| crystal | space group | theory | volume [Å³/atom] |
|---|---|---|---|
| Ta2WIr | Fm-3m | DFT (LDA) | 15.8 |